Calculated properties

Ba2LuO3Cl in P4/nmm | PBEsol | mean electron effective mass: 0.63 m_e
InAsS4 in I-4 | r2SCAN | mean electron effective mass: 0.88 m_e
NaCsTe in F-43m | r2SCAN | mean electron effective mass: 0.30 m_e
Ba2Sr2Ca4Si3Ge in I4mm | r2SCAN | mean electron effective mass: 0.19 m_e
PbP2Te4 in R-3m | MS-B86bl | mean electron effective mass: 0.10 m_e
InGaAlP3 in Cm | r2SCAN (remark: doubtful) | mean electron effective mass: 0.36 m_e
LuGe2TaO8 in I-4 | r2SCAN+D3(BJ)-ATM | mean electron effective mass: 1.72 m_e
MgHgS2 in R-3m | r2SCAN | mean electron effective mass: 0.29 m_e
Ba6SSe3Te2 in C2/m | HSE06 (remark: doubtful) | mean electron effective mass: 0.40 m_e
SrCaW2O8 in I-4 | SCAN+rVV10 (remark: doubtful) | mean electron effective mass: 3.57 m_e
LuSc3O6 in R3 | LDA | mean electron effective mass: 1.86 m_e
ZnCN2 in R-3m | LDA | mean electron effective mass: 0.74 m_e
NaLiMg2B2N4 in C222 | TASK | mean electron effective mass: 0.49 m_e
Ag2CaSnCl6 in R3 | LDA | mean electron effective mass: 1.86 m_e
MgTiRhTl in F-43m | r2SCAN | mean electron effective mass: 1.25 m_e
Sr4BaO5 in I4/mmm | optB88-vdW (remark: doubtful) | mean electron effective mass: 0.51 m_e
Ga2TeSe2 in Cm | r2SCAN+D3(BJ) | mean electron effective mass: 0.26 m_e
K2PbSeTe in P21/m | PBEsol | mean electron effective mass: 0.36 m_e
YTlGeBr6 in P312 | r2SCAN+SOC (remark: doubtful) | mean electron effective mass: 1.24 m_e
Si3Ge2Sn in Imm2 | LDA | mean electron effective mass: 0.26 m_e
Na3AuO in Pm-3m | WC | mean electron effective mass: 0.23 m_e
Ba2AlTaO6 in P4/mmm | r2SCAN (remark: doubtful) | mean electron effective mass: 0.44 m_e
MgHgBe2Te4 in P3m1 | LDA | mean electron effective mass: 0.11 m_e
RbSe3Br in R3m | PBEsol | mean electron effective mass: 1.37 m_e
NaInS2 in P3m1 | PBEsol | mean electron effective mass: 0.20 m_e
CaAgSeI in R-3m | rVV10 | mean electron effective mass: 0.27 m_e
SnHf2SiO8 in Immm | LDA | mean electron effective mass: 0.41 m_e
CsK2BiF6 in R3 | r2SCAN | mean electron effective mass: 1.14 m_e
BaSrAlNbO6 in F-43m | OFR2 (remark: doubtful) | mean electron effective mass: 0.96 m_e
Ca2AlGaSb2O10 in C2 | r2SCAN+D3(BJ) | mean electron effective mass: 0.39 m_e
Ca3Zn3S5Se in P3m1 | r2SCAN+D3(BJ) | mean electron effective mass: 0.24 m_e
BaSr3Te4 in P4/mmm | rev-vdW-DF2 | mean electron effective mass: 0.30 m_e